Calculated properties

Zn2AlO2N [Cmc21], (010) surface, ending in AlN over Zn2O2 | r²SCAN | surface energy per unit area 1.53 J/m^2